First-principles data

Calculations on copper at an interstitial site in α-Ga2O3 (charge +1, no free-carrier scattering, 1e20 defects/cm³) with HSE06 (partly with r²SCAN force constants) + T-matrix and Boltzmann transport (remark: the same calculation in r2SCAN missed its lab check on dopants that give free carriers; the defect's scattering is probably a little low; rough, as an atom is too loosely held to be harmonic) yield a ⟨τph-def⁻¹⟩ at 1.5 THz of 4.5 ns⁻¹, a ⟨τph-def⁻¹⟩ at 2 THz of 38 ns⁻¹, a ⟨τph-def⁻¹⟩ at 3 THz of 120 ns⁻¹, a ⟨τph-def⁻¹⟩ at 4 THz of 91 ns⁻¹, a ⟨τph-def⁻¹⟩ at 6 THz of 92 ns⁻¹ and a ⟨τph-def⁻¹⟩ at 8 THz of 140 ns⁻¹.

Calculations on the band of the symmetric Ru-C stretch of CH bonded to two C and Ru (mixed with the symmetric W-Ru stretch of Ru bonded to five C and four W; one mode per cell) at the reacting site after the step RuCp2 → Ru(C5H5)* + C5H5* on clean (110) surface of tungsten (1.1 nm² cell) with GGA-PBEsol (remark: the product may have lower forms) yield a ⟨d⟩ of the stretching bonds of 2.290 Å.

With r²SCAN, we obtain for Sc on Zr's site next to Si on Zr's site in monoclinic ZrO2 (P21/c) (charge -1) (remark: such values missed their lab check) an O 1s EB(defective) − EB(pristine) in the initial-state picture for an atom 1.2 Å from the defect centre of 0.12 eV, an O 1s EB(defective) − EB(pristine) in the initial-state picture for an atom 1.4 Å from the defect centre of 0.09 eV, an O 1s EB(defective) − EB(pristine) in the initial-state picture for an atom 2.4 Å from the defect centre of -0.25 eV, an initial-state O 1s BE shift vs. pristine bulk (one atom at 2.5 Å from the defect center, lower-valued of 2 distinct environments there) of -0.41 eV, an initial-state ΔEB(O 1s) w.r.t. perfect crystal (one atom at r = 2.5 Å from defect center, higher-valued of 2 site types at this r) of 0.32 eV and an initial-state O 1s BE shift vs. pristine bulk (one atom at 2.9 Å from the defect center, lower-valued of 2 distinct environments there) of -0.16 eV.

With r²SCAN ΔSCF on r²SCAN+rVV10 geometries, we obtain for a C atom (in C2H5Zn; bonded to 2 H, C and Zn) of the adsorbed product of the step S-H* + ZnEt2 → S-ZnEt* + C2H6 on (2×1)-reconstructed Ge(100) surface with one Ge–SH and one Ge–H per dimer, all Ge–SH on the same side of the row (coverage 0.78 per nm²) (remark: its lab check passed, but had no case like this; the product may have lower forms) a binding energy Eb of the carbon 1s level with respect to the vacuum level of the surface without adsorbates (calibrated to one measured line) of 288.41 eV.

Calculations on one impact of a neutral 25 eV Xe atom on dimerized Si(100) (2×1) with a single Cl chemisorbed on every dimer atom (incident along the normal, on a line that passes 1.91 Å from Si 1.2 Å below the top and 0.14 Å from Si 2.5 Å below the top, slab at 0 K) with r²SCAN molecular dynamics (remark: not checked against measurements; not converged with the k-mesh; a longer run might end differently; one trajectory, not a mean) yield a relaxed final depth of the retained Xe beneath the highest host atom (above = negative) of 0.7 Å, a distance from the Xe that stays to the nearest Si atom (after relaxing) of 2.70 Å, a number of original slab bonds still broken between the remaining atoms after relaxation of 2 and a count of newly formed bonds among the remaining slab atoms after relaxation of 1.

With HSE, we obtain for a tin-on-yttrium substitution in bixbyite Y2O3 (on the Y site with 6 O neighbours at a mean 2.28 Å, net spin 1 μB at charge 0 and 0 μB at charge -1) (remark: one charge is never the lowest (negative U); such values missed their lab check) an emission linewidth at 0 K for electron capture by the 0 charge state of 0.53 eV.

With BEEF-vdW on rev-vdW-DF2 geometries, we obtain for an ordered monolayer of the thiol C11H22S (R-SH → RS* + H*, R = undec-10-enyl, H* on a surface anion) on bare w-ZnO(10-10) (3.98 molecules per nm², 2 per cell) (remark: not checked against measurements) a ΔE_rxn per molecule (vs uncoated surface + gas, negative if favourable) of -2.25 eV.

Calculations on a substitutional silver dopant in diamond (C) (charge +1, spin 1, about C3v symmetry, nucleus: C with 4 C at 1.53 to 1.55 Å, 2.29 Å from the atom with the most spin, mean of 3 alike) with HSE yield a smallest-magnitude principal value of the ¹³C hyperfine tensor of 10.5 MHz, an intermediate-magnitude principal value of the ¹³C hyperfine tensor of 10.6 MHz, a largest-magnitude principal value of the ¹³C hyperfine tensor of 16.1 MHz and a core-polarization contribution to the ¹³C isotropic hyperfine coupling constant of -1.61 MHz.

Calculations on a cobalt-on-indium substitution in bixbyite In2O3 (Ia-3) (on the In site with 6 O neighbours at a mean 2.18 Å, net spin 3 μB at charge +1 and 4 μB at charge 0, in a metastable form at charge +1) with HSE (remark: the host also self-traps holes; such barriers missed their lab check, and real ones can be far lower) yield a classical hole capture barrier at charge 0 from the configuration coordinate diagram of 0.01 eV and a hole capture barrier from Marcus theory (initial charge state 0) of 0.03 eV.

Calculations on an O atom (bonded to 3 In at 2.06 to 2.13 Å) in In-Ga-Zn oxide (amorphous, 5:1:3 metal atomic ratio) (defect-free, quenched sample 6) with r²SCAN (remark: such values missed their lab check; a learned potential made the glass) yield a ¹⁷O quadrupolar coupling constant C_Q of 4.92 MHz and an asymmetry parameter η of the electric field gradient tensor of 0.25.

Calculations on an In atom (bonded to 5 O; 3.07 Å from the defect) at interstitial H (charge +1; as a hydroxyl; nearest metals Zn at 2.5 Å, Zn at 2.6 Å, Zn at 2.6 Å, In at 2.6 Å and In at 2.8 Å) in amorphous In-Zn oxide (In:Zn = 1:1) with r²SCAN (remark: not checked against measurements; a learned potential made the glass; without the cell's charged background, about 0.2 eV higher per unit of positive charge; with the core hole its sign may differ) yield an In 1s BE shift (initial state only) vs. mean In BE of the defect-free film of 0.42 eV and an initial-state In 1s core-level binding energy shift relative to the same atom in the defect-free structure of -0.02 eV.

Calculations on bare Ag(111) following fluorine adsorption, 27.8 × 10¹⁴ cm⁻² F added (0.86 nm² cell) with r²SCAN+rVV10 (remark: a rebuilt layer, which a real surface needn't reach) yield a mean Bader charge on the unmodified surface, lifted Ag bonded to 3 added F of 0.00 e, an average Bader atomic charge after the modification, for lifted surface Ag bonded to 3 of the added F of 0.56 e, a bond length d_avg before modification (unbroken backbonds to Ag neighbors, lifted surface Ag coordinated to 3 added F) of 2.881 Å and a bond length d_avg after modification (unbroken backbonds to Ag neighbors, lifted surface Ag coordinated to 3 added F) of 2.904 Å.

With HSE06 on r²SCAN geometries, we obtain for an O atom (bonded to 2 In and 2 Zn; 2.85 Å from the defect) at an O vacancy with one H 6.0 Å away (charge -1; as H on metal; the missing O was bonded to 1 In and 2 Ga; the metals nearest to the vacant site are In at 2.0 Å, Zn at 2.3 Å, Ga at 2.5 Å, Ga at 3.0 Å and In at 3.1 Å) in In-Ga-Zn oxide (amorphous, 2:3:1 metal atomic ratio) (remark: such values missed their lab check; a learned potential made the glass; it may ionize in a larger cell; metals trap two of the electrons, and in HSE06 such forms are almost never as stable as charge +1) a ¹⁷O quadrupolar coupling constant C_Q of 0.79 MHz.

With harmonic transition-state theory on optB88-vdW//rev-vdW-DF2, we obtain for the elementary step CH3CH* + * → CH3* + CH* on Ir(100) (remark: the same calculation in rev-vdW-DF2 missed its lab check on barriers) a log10(kf/s⁻¹) at 200 °C of 0.4, a log10(kf/s⁻¹) at 300 °C of 2.6, a log10(kf/s⁻¹) at 400 °C of 4.2 and a base-10 logarithm of the per-site reverse rate constant in s⁻¹ at 300 °C and unit coverages of -1.4.

With HSE, we obtain for C on Si's site next to a vacancy of O in alpha-quartz SiO2 (P3221) (net spin 0 μB at charge 0 and 1 μB at charge -1, in a metastable form at charge 0) (remark: it has rearranged away from the named sites; such barriers missed their lab check, and real ones can be far lower) a ΔEb for electron capture, q = 0 (classical, from potential energy curves along the configuration coordinate) of 0.15 eV, a nonradiative electron capture barrier in the Marcus approximation, charge state 0 before capture of 0.15 eV and a hole capture barrier from Marcus theory (initial charge state -1) of 1.97 eV.

With HSE06 on r²SCAN geometries, we obtain for an O atom (bonded to 2 In and 1 Ga at 1.90 to 2.17 Å) in amorphous In-Ga-Zn oxide (In:Ga:Zn = 1:2:1) (defect-free, quenched sample 7) (remark: such values missed their lab check; a learned potential made the glass) a ¹⁷O quadrupolar coupling constant C_Q of 5.21 MHz.

Calculations on Pd_2 on β-Si3N4(10-10) (4.5 NH2 nm⁻² and 4.5 NH nm⁻²) (unreacted with the surface) with rev-vdW-DF2 (remark: the same calculation in r2SCAN+rVV10 missed its lab check) yield a flat-lying to heaped or upright conversion energy of 0.34 eV.

Calculations on As on Si's site at the Si core of the basal 90° Shockley partial in SiC (P63mc) (4H polytype, Burgers vector 1/3⟨1-100⟩, line along ⟨11-20⟩, glide plane (0001), core structure: glide set, with the double-period reconstruction, one defect per 12.3 Å of line) with dielectric-dependent r²SCAN hybrid on r²SCAN geometries (remark: the same calculation in r2SCAN missed its lab check in Si) yield a defect–dislocation binding energy for q = +1, positive for attraction of 0.95 eV.

Calculations on Fe on Ga's site next to Li on Ga's site in wurtzite GaN (P63mc) (charge -1, spin 3, about Cs symmetry, nucleus: Ga with 4 N at 1.93 to 1.95 Å, 3.19 Å from the atom with the most spin, mean of 2 alike) with DD-PBE0 on HSE06 geometries (remark: a state with opposed spins is lower; not HSE06's ground state; the isotropic part lacks core polarization) yield an isotropic hyperfine parameter a(⁶⁹Ga) of -9.79 MHz and an axial hyperfine coupling constant b of ⁶⁹Ga (with A∥ = a + 2b) of 0.66 MHz.

With rev-vdW-DF2, we obtain for Si2H6(ads) on (Co,Si)-terminated CoSi(100) with PF3(ads) already present at 4.3 nm⁻² (1.17 nm² cell) a net adsorbate charge (Bader partitioning of the electron density) of 0.11 e, a ΔΦ_ads of -0.15 eV and a highest adsorbate normal-mode frequency (harmonic approximation) of 2188 cm^-1.

Calculations on a shorted capacitor of polar (Pca21) ZrO2 (001) between Ti-ended TiN(111) electrodes (8 cation planes thick, rock-salt TiN strained to fit the film, abrupt single-domain model, polarization counted from cubic fluorite, with 1 O added for each outermost cation at its top interface, polarized toward the top interface, planes counted from the interface that the polarization points away from) with r²SCAN+rVV10 (remark: not checked against measurements) yield an average atoms-in-molecules (AIM) charge per cation in cation layer 1 of 2.24 e, an average atoms-in-molecules (AIM) charge per cation in cation layer 2 of 2.67 e, an average atoms-in-molecules (AIM) charge per cation in cation layer 3 of 2.68 e, an average atoms-in-molecules (AIM) charge per cation in cation layer 4 of 2.68 e, an average atoms-in-molecules (AIM) charge per cation in cation layer 5 of 2.68 e and an average atoms-in-molecules (AIM) charge per cation in cation layer 6 of 2.68 e.

With r²SCAN+rVV10, we obtain for the ligand transfer F* + TaCl5 → Cl* + TaFCl4, which hands Cl to a top Al atom (originally bonded to 3 O and 3 F) on fluorine-passivated α-Al2O3(0001) with 15.3 fluorine atoms per nm² (1.37 nm² cell) (remark: not checked against measurements; a surface atom is also pulled from its site) a reaction energy to the adsorbed products, referenced to the separated reactants, excluding desorption of 1.78 eV.

Calculations on the ligand transfer F* + HBr → Br* + HF, which hands Br to a top Al atom (originally bonded to 6 F) on (01-12) surface of α-AlF3 at its hexacoordinate site (1.92 nm² cell) with r²SCAN+rVV10 (remark: not checked against measurements) yield an adsorption energy before reaction (negative if bound) of -1.01 eV, a ΔE_rxn (separated reactants → separated products) of 0.38 eV, a reaction energy to the adsorbed products, referenced to the separated reactants, excluding desorption of -1.21 eV and a reaction energy of the product desorption step of 1.59 eV.

With LAK on r²SCAN geometries, we obtain for anatase TiO2 (I41/amd) with Zr on 1.56% of the Ti sites (4.6×10²⁰ cm⁻³) (periodic array of neutral dopants, at the undoped r2SCAN lattice, no spin-orbit coupling) (remark: not checked against measurements) a conduction-band velocity normalised to the undoped value, after correction for supercell folding, at the energy to which one electron per dopant would fill the band of 1, a Bloch spectral weight of the unfolded CB where EF would lie if each dopant donated one electron of 99 %, a Zr character of the CB (at EF for 1 e⁻ per dopant) of 0.2 % and a conduction-band character from the original atom on the dopant site before substitution, at the one-electron-per-dopant Fermi level of 1.5 %.

Calculations on the recoil ejection of MoH from the surface of pristine Mo(110) after an uptake of 10.7 H atoms nm⁻² (kick along the outward normal to the group MoH as a whole with ligands that it shared with its neighbours, which has 10 Mo-Mo, 2 Mo-H and 2 H-Mo bonds to the surface and whose Mo lies 1.06 Å below the highest atom, 0.84 nm² cell at 0 K, one trajectory after a recoil of 8.915 eV) with r²SCAN molecular dynamics yield a net potential-energy increase ΔEp after 13.89 fs of 1.19 eV, a net potential-energy increase ΔEp after 27.09 fs of 2.49 eV, a net potential-energy increase ΔEp after 40.98 fs of 3.59 eV, a net potential-energy increase ΔEp after 57.6 fs of 4.73 eV, a net potential-energy increase ΔEp after 77.4 fs of 5.86 eV and a net potential-energy increase ΔEp after 101.6 fs of 6.94 eV.

With r²SCAN+rVV10, we obtain for PtSSe on PtSe2 with the S plane at the interface (S-Pt-Se upward), AbC BcA stacking (sites lettered from the bottom, anions in capitals, strained to a common lattice) (remark: not checked against measurements) a calculated energy band gap of 0.91 eV.

Calculations on interstitial H in amorphous In-Ge-O with an In/Ge atomic ratio of 5/1 (155-atom sample no. 4) with HSE06 (relaxed in HSE06) (remark: a learned potential made the glass; not checked against measurements; the RPA puts such levels lower in energy) yield a charge transition level ε(+1/-1) below the CBM using the lowest-energy site of each charge state (-1 state restricted to the hydride) of -1.06 eV and a depth of the thermodynamic transition level ε(+1/-1) below the CBM, using the most stable site for each charge of -0.59 eV.

Calculations on the short-circuited Ru(0001)/Pca2_1-ZrO2(111)/Ru(0001) heterostructure (6 cation planes thick, hcp Ru strained to fit the film, abrupt single-domain model, polarization counted from cubic fluorite, with 1/2 O added for each outermost cation at its top interface, at the top electrode) with TASK on r²SCAN+rVV10 geometries (remark: the same calculation in r2SCAN+rVV10 missed its lab check; includes any change in the interface's bonding) yield a change in electron Schottky barrier height on polarization reversal (P away from minus toward the electrode) of -0.10 eV.

Calculations on the gas-phase protolysis Ti(CH3)Cl3 + HN(CH3)2 → Ti(N(CH3)2)(CH3)Cl2 + HCl with PW6B95-D3(BJ)//ωB97X-D3(BJ) (remark: the same calculation in ωB97M-V missed its lab check on transition metals' reaction enthalpies) yield a molar reaction enthalpy ΔrH at T = 298 K of 49.4 kJ mol⁻¹.

With HSE06 ΔSCF on r²SCAN+rVV10 geometries, we obtain for a W atom (in F5W; bonded to 5 F, and to O of the surface) of the adsorbed product of the step O-H* + WF6 → O-WF5* + HF on GaAs(110) surface with every topmost Ga capped by one OH and every topmost As by one H (coverage 0.74 per nm²) (remark: not checked against measurements; the surface is metastable, as it has a lower form; the product may have lower forms; less sure, as electrons probably drifted into a level that the hole pulls down; less sure for a transition metal in a compound) a tungsten 4f7/2 core-electron binding energy shift (ΔCEBE) from W bonded to 6 F in gaseous WF6 of -4.70 eV.

Calculations on an O atom (bonded to 2 H, and to Hf of the surface; donating an H bond to F) of intact adsorbed H2O on a-HfO2 (6.7 F/nm²) (coverage 0.84 per nm²) with r²SCAN on r²SCAN+rVV10 geometries (remark: one small patch, and a learned potential made the glass; the surface is metastable, as it has a lower form; a bond of the surface opens) yield a ground-state partial charge on O from Bader analysis of -1.30 e, a net Bader charge of the core-ionized oxygen atom, core-hole charge included of -0.90 e and a gain in QTAIM electron population of the adsorbate due to the core hole (exaggerates the charge transfer) of 0.17.

Calculations on the reaction Al(Me-amd)I* → AlI* + Me-amd* on Al-terminated NiAl(100) (Me-amd: N,N'-dimethylacetamidinate) with RPBE//rev-vdW-DF2 yield a forward barrier Ea,fwd, referenced to the adsorbed reactant of 0.43 eV.